DFT results

Hf-Re-Pt compound Hf2RePt in P4/mmm by DFT-LDA -> formation energy -0.7 eV per atom
Ta-Pt-Ni compound TaPt2Ni in I4/mmm, [001] axis strained uniaxially by +2% by r2SCAN meta-GGA -> lattice constant a 3.832 Å, lattice constant c 7.956 Å, density 17.90 g/cm³, mean distance to the nearest neighbour 2.710 Å, shortest distance from Ni to its first shell of neighbours 2.710 Å, longest distance from Ni to its first shell of neighbours 2.762 Å
Li-Ga compound Li7Ga in P-1 by DFT (PBEsol) -> elastic Debye temperature 358.8 K
Co-Pt compound Co2Pt in C2/m, ++−− spin pattern by DFT (PBEsol) -> largest spin moment on one atom 1.426 μB, energy relative to the parallel start 199.7 meV per Co atom, density of states within about 0.4 eV of the Fermi level 1.751 states/eV per atom